Calculated properties

Task: estimate the r2SCAN ΔSCF on r2SCAN+rVV10 geometries result for a surface Hf atom (bonded to 6 O, and to P of the adsorbate; 1.1 Å below the adsorbate-free surface's top heavy atom) beside intact adsorbed PH3 on bare monoclinic-phase HfO2 (-111) substrate (coverage 0.76 per nm²) (remark: its lab check passed, but had no case like this; less sure for a transition metal in a compound).
Answer: hafnium 4f7/2 core-electron binding energy shift (ΔCEBE) from the same level in the substrate 0.20 eV, initial-state contribution to the Hf 4f7/2 core-level shift relative to the substrate peak 0.17 eV and screening component of the substrate-referenced hafnium 4f7/2 binding-energy shift 0.03 eV

Q: What does r2SCAN ΔSCF on r2SCAN+rVV10 geometries give for a Hf atom (bonded to 4 Br, and to 2 O of the surface) of intact adsorbed HfBr4 on α-cristobalite SiO2(101) with 4.9 Q³ silanols/nm² (coverage 0.61 per nm²) (remark: not checked against measurements; less sure for a transition metal in a compound)?
A: The Hf 4f7/2 BE shift from Hf with 4 bonded Br neighbors in HfBr4 vapor is -0.76 eV, the Hf 4f7/2 binding-energy shift excluding final-state relaxation, relative to Hf coordinated to 4 Br in gaseous HfBr4 is -0.13 eV and the final-state component ΔE_final of the Hf 4f7/2 shift from Hf bonded to 4 Br in HfBr4 gas is -0.63 eV.